amorphous In47Sn30Zr23 oxide
functional: r²SCAN+rVV10
remark: a learned potential made the glass; this method failed its lab check; its conductivities tend to be low
κAF(300 K): 0.874 W m⁻¹ K⁻¹
coefficient of thermal diffusivity at room temperature: 0.348 mm²/s